Simulation summary

Compound & Space group & Case & Method & Median mean free path of heat-carrying phonons [nm] & Median phonon group velocity (heat-carrying modes) [km s⁻¹] & Median τ$_{ph}$ (heat carriers) [ps] \\
\hline
cubic Ti$_7$HfN$_8$ & Fm$\bar{3}$m & absolute temperature 600 K & r2SCAN & 34 & 4.4 & 7.2 \\
hexagonal praseodymium sesquioxide & - & absolute temperature 300 K & r2SCAN & 15 & 3.1 & 5.1 \\